Calculated properties

monoclinic HfO2 (space group P21/c), vacancy of O next to a vacancy of O, charge -3, spin 1/2, on the O site with 4 Hf at a mean 2.20 Å and the O site with 4 Hf at a mean 2.20 Å, about Ci symmetry, nucleus: Hf with 6 O at 2.07 to 2.28 Å, with the most spin, mean of 2 alike; PBEsol on HSE06 geometries (remark: hardly checked against measurements for such a metal; the orbital term is left out, and may be large; the isotropic part lacks core polarization); A$_{iso}$(¹⁷⁷Hf): -7.82 MHz; ¹⁷⁷Hf anisotropic hyperfine parameter b (A∥ = a + 2b): -2.80 MHz